K3 Np1 Pb2 S6 in No. 12 by r2SCAN+rVV10 -> E_f -1.30 eV atom⁻¹
Ga2 Nb1 Zn1 in No. 119 by DFT (r2SCAN) -> E_f -0.27 eV atom⁻¹
Al1 Sc1 Ti1 Zr1 in No. 129 by DFT (r2SCAN) -> E_f -0.23 eV atom⁻¹
Sr2CoN in P4/mmm by r2SCAN+rVV10 -> E_f -0.44 eV atom⁻¹
Ag3 Ga6 Zn2 in No. 166 by DFT (r2SCAN) -> E_f 0.07 eV atom⁻¹
F1 K3 O4 Ru1 in No. 140 by DFT (r2SCAN) -> E_f -1.79 eV atom⁻¹
O8 P2 Th1 Yb1 in No. 5 by DFT (r2SCAN) -> E_f -3.13 eV atom⁻¹
Ge2 In1 Y2 in No. 127 by DFT (r2SCAN) -> E_f -0.81 eV atom⁻¹
Ir3 La8 Ru2 in No. 12 by DFT (r2SCAN) -> E_f -0.51 eV atom⁻¹
CeFe2SiC in Cmcm by DFT (r2SCAN) -> E_f -0.39 eV atom⁻¹
Au1 In3 S8 Sn2 in No. 160 by DFT (r2SCAN) -> E_f -0.52 eV atom⁻¹
Ca1 Ga3 La2 Rh4 in No. 115 by DFT (r2SCAN) -> E_f -0.79 eV atom⁻¹
Sc2MgRh5B2 in P4/mbm by DFT (r2SCAN) -> E_f -0.87 eV atom⁻¹
Ag3 Br6 Cl2 Re1 in No. 12 by r2SCAN+rVV10 -> E_f -0.47 eV atom⁻¹
Co5 Si4 Y2 in No. 69 by DFT (r2SCAN) -> E_f -0.58 eV atom⁻¹
CaSiP2 in C2/c by DFT (r2SCAN) -> E_f -0.80 eV atom⁻¹
C8H16CuN8Ni in No. 2 by r2SCAN+rVV10 -> E_f -0.08 eV atom⁻¹
TlTaV2O8 in Pnma by DFT (r2SCAN) -> E_f -2.55 eV atom⁻¹
Tl3Mn2PaSe6 in C2/m by r2SCAN+rVV10 -> E_f -0.96 eV atom⁻¹
Ag1 F6 Na1 in No. 148 by DFT (r2SCAN) -> E_f -1.44 eV atom⁻¹
Cr1 Ge1 Mn2 N1 in No. 115 by DFT (r2SCAN) -> E_f -0.37 eV atom⁻¹
Cs5PuO6 in C2/m by DFT (r2SCAN) -> E_f -2.05 eV atom⁻¹
SrRuZnP in P4/nmm by DFT (r2SCAN) -> E_f -0.67 eV atom⁻¹
Ga1 Ge1 Ta4 in No. 124 by DFT (r2SCAN) -> E_f -0.33 eV atom⁻¹
La1 Se2 Tl1 in No. 166 by r2SCAN+rVV10 -> E_f -1.65 eV atom⁻¹
As1 Cu3 F12 Tl2 in No. 166 by r2SCAN+U+rVV10 -> E_f -1.97 eV atom⁻¹
Fe1 Ge3 La1 in No. 65 by DFT (r2SCAN) -> E_f -0.42 eV atom⁻¹
Au1 La2 Ni3 Si4 in No. 115 by DFT (r2SCAN) -> E_f -0.76 eV atom⁻¹
Cs2 O14 Pu3 Se2 in No. 2 by r2SCAN+U -> E_f -2.19 eV atom⁻¹
Ag3Au2In2 in C2/m by DFT (r2SCAN) -> E_f -0.10 eV atom⁻¹
Al7 Cu2 La1 Y2 in No. 166 by DFT (r2SCAN) -> E_f -0.55 eV atom⁻¹
Ag3 B5 Pt9 in No. 189 by DFT (r2SCAN) -> E_f -0.15 eV atom⁻¹